DFT results

compound; symmetry; case; method; electronic DOS in a window of about ±0.4 eV centered on the Fermi energy [states/eV per atom]
BiInAsSb; R3m, #160; neutral As-on-Bi antisite defect (As_Bi), 28 atoms/cell; PBEsol; 0.544